r2SCAN+rVV10 run on amorphous GeSe, reaction Ge-Se + HF → Ge-F + H-Se of one molecule with one Ge-Se bond, at one 2.37 Å bond picked for a low transition state, with the attacked Ge bonded to 2 Se and 2 Ge, and the leaving Se to 2 Ge at an angle of 113° to the bond (remark: not checked against measurements; a learned potential made the glass) finished: E(pre-reaction complex) − E(empty glass) − E(free molecule) = -0.38 eV
r2SCAN on r2SCAN+rVV10 geometries run on hydrogenated a-SiCN containing 21 atom % H (Si46N32C26H28 supercell), reaction Si-H + HCl → Si-Cl + H2 of one molecule with one Si-H bond, single 1.5 Å bond chosen as typical, d(Si–H) = 1.50 Å and d(Si–C) = 1.82, 1.84, 1.88 Å at the attacked Si, leaving H coordinated to 1 Si (remark: not checked against measurements; the glass is a bond-switching model; other bonds change too; this glass's gap and easiest reactions may be those of defects) finished: E(pre-reaction complex) − E(empty glass) − E(free molecule) = 1.06 eV
PBE0-D3(BJ) on r2SCAN+rVV10 geometries run on normal-density amorphous SiO2 generated by bond switching, reaction Si-O + HBr → Si-Br + H-O of one molecule with one Si-O bond, at one Si–O–Si linkage of 133°, 1.63 Å breaking bond selected for a low-energy final state, target Si bonded to 4 O, leaving O to 2 Si (remark: not checked against measurements; the glass is a bond-switching model) finished: E(pre-reaction complex) − E(empty glass) − E(free molecule) = -0.50 eV
rev-vdW-DF2 on r2SCAN+rVV10 geometries run on amorphous La2Si2O7, reaction Si-O + CH3OH → Si-OCH3 + H-O of one molecule with one Si-O bond, at one 1.63 Å bond picked for a low transition state and for a low product, with the attacked Si bonded to 4 O, and the leaving O to 1 Si and 2 La at angles of 100° and 130° to the bond (remark: not checked against measurements; a learned potential made the glass; other bonds change too; the search is unsure in glasses with a metal; includes a lasting rearrangement of the glass) finished: E(pre-reaction complex) − E(empty glass) − E(free molecule) = -0.11 eV
r2SCAN+rVV10 run on non-crystalline Zn2SiO4, reaction Si-O + H2 → Si-H + H-O of one molecule with one Si-O bond, attack at Si with 4 O nearest neighbors, breaking a typical 1.6 Å bond to O, which has 1 Si and 2 Zn neighbors and bond angles of 96° and 149° with that bond (remark: not checked against measurements; a learned potential made the glass; the search is unsure in glasses with a metal) finished: E(pre-reaction complex) − E(empty glass) − E(free molecule) = 0.09 eV
r2SCAN on r2SCAN+rVV10 geometries run on amorphous SiOₓ with x = 1.75 (modelled as Si40O70), reaction Si-Si + HCl → Si-Cl + H-Si of one molecule with one Si-Si bond, at one 2.29 Å bond picked as typical, with the attacked Si bonded to 3 O and 1 Si, and the leaving Si to 3 O and 1 Si at angles of 108°, 109° and 111° to the bond (remark: not checked against measurements; the glass is a bond-switching model) finished: E(pre-reaction complex) − E(empty glass) − E(free molecule) = -0.19 eV
rev-vdW-DF2 on r2SCAN+rVV10 geometries run on Si36F8O68 model of FSG (SiOF) containing 7 atom % F, reaction Si-O + H2S → Si-SH + H-O of one molecule with one Si-O bond, for one 1.63 Å Si–O bond chosen for its low-energy transition state, attacked Si coordinated by 4 O, leaving O by 2 Si, Si–O–Si angle 132° (remark: not checked against measurements; the glass is a bond-switching model) finished: E(pre-reaction complex) − E(empty glass) − E(free molecule) = -0.44 eV
PBE0-D3(BJ) on r2SCAN+rVV10 geometries run on a-SiO2 with OH:Si = 1:6 (Si36O75H6 cell), reaction Si-OH + CH3OH → Si-OCH3 + H2O of one molecule with one Si-OH bond, r(Si–O) = 1.61 Å, θ(Si–O–H) = 121°, one bond selected for low E_TS, attacked Si CN = 4 (O), leaving O CN = 1 (H) + 1 (Si) (remark: not checked against measurements; the glass is a bond-switching model; includes a lasting rearrangement of the glass) finished: E(pre-reaction complex) − E(empty glass) − E(free molecule) = -0.49 eV
r2SCAN+rVV10 run on organosilicate glass (SiCOH) with one methyl group to each Si (modelled as Si22C22O33H66), reaction Si-CH3 + H2S → Si-SH + CH4 of one molecule with one Si-CH3 bond, at one 1.84 Å bond picked as typical, with the attacked Si bonded to O at 1.63, O at 1.63, O at 1.63 and C at 1.84 Å, and the leaving C to 3 H and 1 Si at angles of 111°, 111° and 111° to the bond (remark: not checked against measurements; the glass is a bond-switching model) finished: E(pre-reaction complex) − E(empty glass) − E(free molecule) = -0.06 eV
rev-vdW-DF2 on r2SCAN+rVV10 geometries run on amorphous SiO_x (x = 1.5) in a supercell of composition Si44O66, reaction Si-O + HCl → Si-Cl + H-O of one molecule with one Si-O bond, at one Si–O–Si linkage of 153°, 1.63 Å breaking bond selected for a low-energy final state, target Si bonded to 4 O, leaving O to 2 Si (remark: not checked against measurements; the glass is a bond-switching model) finished: E(pre-reaction complex) − E(empty glass) − E(free molecule) = -0.02 eV
r2SCAN+rVV10 run on amorphous Al3O3N, reaction Al-O + HBr → Al-Br + H-O of one molecule with one Al-O bond, at one 1.76 Å bond picked as typical, with the attacked Al bonded to 2 O and 2 N, and the leaving O to 3 Al at angles of 93° and 137° to the bond (remark: not checked against measurements; a learned potential made the glass; other bonds change too; the search is unsure in glasses with a metal) finished: E(pre-reaction complex) − E(empty glass) − E(free molecule) = 4.51 eV
rev-vdW-DF2 on r2SCAN+rVV10 geometries run on non-crystalline HfAl2O5, reaction Hf-O + NH3 → Hf-NH2 + H-O of one molecule with one Hf-O bond, at one Hf–O–Hf linkage of 139°, 1.96 Å breaking bond selected for a low-energy final state, target Hf bonded to 6 O, leaving O to 2 Hf (remark: not checked against measurements; a learned potential made the glass; other bonds change too; the search is unsure in glasses with a metal) finished: E(pre-reaction complex) − E(empty glass) − E(free molecule) = 1.06 eV